{"compound": "CaBaSi (10-12)", "space_group": "P-62m", "method": "r²SCAN", "surface energy σ [J/m²]": 0.65}
{"compound": "Hg2XeF6 (150)", "space_group": "Cmce", "method": "r²SCAN", "remark": "perhaps lowered by a distortion", "surface energy σ [J/m²]": 0.18}
{"compound": "MnIr2", "space_group": "P-3m1", "system": "(0001) surface", "method": "r²SCAN", "surface energy σ [J/m²]": 1.85}
{"compound": "HgAgSiF7 (103)", "space_group": "I212121", "method": "r²SCAN", "remark": "perhaps lowered by a distortion", "surface energy σ [J/m²]": 0.17}
{"compound": "Ca4Y2Mn3Al9", "space_group": "C2/m", "system": "(201) surface", "method": "r²SCAN", "surface energy σ [J/m²]": 1.14}
{"compound": "Ag6SnF12", "space_group": "R-3", "system": "(01-12) surface", "method": "r²SCAN", "surface energy σ [J/m²]": 0.33}
{"compound": "SnTl4S4 (101)", "space_group": "C2/m", "method": "r2SCAN+rVV10", "surface energy σ [J/m²]": 0.29}
{"compound": "Tc2OBr2Cl4", "space_group": "C2/m", "system": "(10-1) surface", "method": "r2SCAN+rVV10", "surface energy σ [J/m²]": 0.17}
{"compound": "RuMnCa2O6 (111)", "space_group": "P21/c", "method": "r²SCAN", "surface energy σ [J/m²]": 1.36}
{"compound": "PdCo4 (121)", "space_group": "I4/m", "method": "r2SCAN+rVV10", "surface energy σ [J/m²]": 2.32}
{"compound": "Heusler TiFe2Sb (210)", "method": "r²SCAN", "surface energy σ [J/m²]": 1.66}
{"compound": "GaLi2Ge (01-11)", "space_group": "P-3m1", "method": "PBEsol", "surface energy σ [J/m²]": 0.52}